First-principles data

[PBEsol] NH2/NH-terminated β-Si3N4(0001) (6.0 NH2 nm⁻², 6.0 NH nm⁻²), band of the antisymmetric Mo-Cl stretch of Cl bonded to Mo (mixed with the skeletal bend at Mo bonded to four Cl and N; one mode per cell) at the reacting site before the step N-MoCl4* + NH3 → N-MoCl3(NH2)* + HCl (earlier: MoCl5 binds at N-H and loses Cl as HCl; one surface proton had also moved), A_cell = 1.5 nm²: average length of the bonds undergoing the stretching vibration = 2.324 angstrom
[rev-vdW-DF2] α-cristobalite SiO2(101) with 4.9 single silanols per nm², band of the Si-O stretch of OH bonded to Ru and Si (mixed with the motion of the slab's own bonds; bend of CH bonded to two C and Ru; one mode per cell) at the reacting site after the step O-H* + Ru(EtCp)(dmpd) → O-Ru(EtCp)* + Hdmpd (dmpd = 2,4-dimethylpentadienyl), 1.6 nm² cell (remark: the product may have lower forms): average length of the bonds undergoing the stretching vibration = 1.675 angstrom
[PBEsol] 4H-SiC(0001), with one OH on each top Si atom, band of the antisymmetric Si-O stretch of O bonded to two Si (one mode per cell) at the reacting site after the step O-H* + SiMe3(NMe2) → O-SiMe3* + HNMe2, 1.0 nm² cell (remark: an idealized termination; the product may have lower forms): average length of the bonds undergoing the stretching vibration = 1.661 angstrom
[PBEsol] hydroxylated MgO(111), with 13.1 bridging OH per nm², band of the Si-O stretch of O bonded to three Mg and Si (one mode per cell) at the reacting site after the step O-H* + SiMe3(NMe2) → O-SiMe3* + HNMe2, A_cell = 0.9 nm² (remark: the product may have lower forms): average length of the bonds undergoing the stretching vibration = 1.630 angstrom
[PBEsol] hydroxylated monoclinic HfO2(-111), with 2.3 terminal OH and 2.3 bridging OH per nm², band of the antisymmetric Hf-O stretch of O bonded to three Hf (mixed with the bend of OH bonded to two Hf; skeletal bend at Hf bonded to seven O; one mode per cell) at the reacting site after the step O-HfCl3* + H2O → O-HfCl2(OH)* + HCl (earlier: HfCl4 binds at O-H and loses Cl as HCl), 1.3 nm² cell (remark: the product may have lower forms): average length of the bonds undergoing the stretching vibration = 2.008 angstrom
[rev-vdW-DF2] clean Si(001)-(2×1) surface, band of the Ge-H stretch of GeH bonded to three Si (one mode per cell) at the reacting site after the step PH3(g) → PH2* + H* (at the two atoms of one dimer (bare Si and bare Ge)), A_cell = 2.4 nm² (remark: the product may have lower forms): average length of the bonds undergoing the stretching vibration = 1.553 angstrom
[PBEsol] clean Ru(0001), band of the N-H stretch of NH bonded to N and two Ru (one mode per cell) at the reacting site after the step N2H4 → NHNH2* + H* (N2H4 dissociates at a bond to H), A_cell = 1.0 nm² (remark: the product may have lower forms): average length of the bonds undergoing the stretching vibration = 1.029 angstrom
[r2SCAN+rVV10] AlN(0001) with NH3 on one quarter of the topmost Al atoms and NH2 on all the others, band of the less bonded N-H stretch of hydrogen-bonded NH2 bonded to Al (3 modes per cell), A_cell = 1.0 nm² (remark: the slab has an unscreened polarization field): average length of the bonds undergoing the stretching vibration = 1.014 angstrom, Cartesian force constant of the bonded pair projected onto the bond axis = 40.5 eV/Å², hydrogen-bonding distance r(H···N) = 2.35 angstrom
[r2SCAN+rVV10] GaAs(110) surface with each top-layer Ga capped by one OH and each top-layer As by one H, band of the Ga-O stretch of OH bonded to Ga (mixed with the motion of the slab's own bonds; 6 modes per cell), A_cell = 1.4 nm²: average length of the bonds undergoing the stretching vibration = 1.822 angstrom, Cartesian force constant of the bonded pair projected onto the bond axis = 17.2 eV/Å²
[rev-vdW-DF2] H-covered Ge(111), band of the Ge-H stretch of GeH bonded to three Ge (one mode per cell) at the reacting site before the step GeH3(g) + H* → GeH4(g) (at a surface Ge atom), 1.2 nm² cell: average length of the bonds undergoing the stretching vibration = 1.560 angstrom
[PBEsol] GaN(0001) with H2O on one quarter of the topmost Ga atoms and OH on all the others, band of the O-H stretch of hydrogen-bonded OH2 bonded to Ga (the 5th highest in wavenumber of 5 such; one mode per cell), A_cell = 1.0 nm² (remark: the slab has an unscreened polarization field): average length of the bonds undergoing the stretching vibration = 1.047 angstrom